Computed values

When a layered LiO₂Rh(112̄0) slab (9.1 Å film) is calculated with rSCAN (remark: doubtful: the gap is so narrow that the bands may be crossed or inverted), the computed band gap is 0.09 eV.
When a thin film exposing the (001) face of Ni₄Pt₅ (about 8 Å thick ({210} on the underlying cubic axes)) is calculated with MVS, the computed band gap is 0.00 eV.
We ran PBEsol+DMFT on the (110) surface of VMnAl2 [F-43m] (4.1 Å film) and found that its computed band gap is 0.00 eV.
When Gd₂In₃Yb [#164] is calculated with HSE03, the computed band gap is 0.00 eV.
We ran HISS on Fe3CuSb4Te4 [Pm] (remark: not the ground state; doubtful) and found that its computed band gap is 0.32 eV.
When AlSn₂Ti₅ [#140] is calculated with HSE, the computed band gap is 0.00 eV.
We ran r²SCAN on a NaCl-type NNp(001) slab (9.6 Å film) and found that its computed band gap is 0.00 eV. Experiment gives bulk NNp (NaCl type, Fm-3m) a band gap of 0 eV (metallic, no gap).
When a CaHfO₃(112̄0) slab [#148] (8.3 Å film) is calculated with HSE, the computed band gap is 5.28 eV.
When a two-dimensional structure of NpSe₃ [#11] (1 layer) is calculated with HSE06+D3(BJ) (remark: doubtful), the computed band gap is 0.92 eV.
We ran TM on an AgCu₆(112̄0) slab [#148] (3.4 Å film) and found that its computed band gap is 0.00 eV.
When a Pt₂RhTi₃(110) slab [#123] (8.0 Å film) is calculated with HSE, the computed band gap is 0.00 eV.
When a thin film exposing the (010) face of AuInTe₃Zr (about 8 Å thick (on the ordered crystal's own axes), with Ag for the outermost In) is calculated with HSE12s, the computed band gap is 0.00 eV.